Calculated properties

Calculations on AlGa2In3N6 (Cm) with GFN1-xTB (tight binding) yield a lowest optical phonon frequency at Γ (imaginary shown as negative) of 64.59 cm⁻¹.

With revPBE, we obtain for ε-FeSi (P213) a lowest optical phonon frequency at Γ (imaginary shown as negative) of 230.1 cm⁻¹.

With CHGNet 0.3.0 (machine-learned potential), we obtain for a two-dimensional (2D) nanosheet of GeI2 a lowest optical phonon frequency at Γ (imaginary shown as negative) of -73.04 cm⁻¹.

Calculations on Cu3AuAs2 (P-4m2) with MACE-MPA-0 (machine-learned potential) yield a lowest optical phonon frequency at Γ (imaginary shown as negative) of 43.15 cm⁻¹.

With MACE-MPA-0 (machine-learned potential), we obtain for Na2SbNbO6 (P4/mmm) a lowest optical phonon frequency at Γ (imaginary shown as negative) of -108.8 cm⁻¹.

With PET-OMAD-S (machine-learned potential), we obtain for AgCuAl2 (P2/m) (+2.4% biaxial strain in the (001) plane, other dimensions held) a lowest optical phonon frequency at Γ (imaginary shown as negative) of 54.10 cm⁻¹.

With SevenNet-0 (machine-learned potential), we obtain for Al2Ga4P3As3 (P-4m2) a lowest optical phonon frequency at Γ (imaginary shown as negative) of 53.77 cm⁻¹.

With PET-OMAD-S (machine-learned potential), we obtain for MoCr3O12 (R-3) a lowest optical phonon frequency at Γ (imaginary shown as negative) of -525.6 cm⁻¹.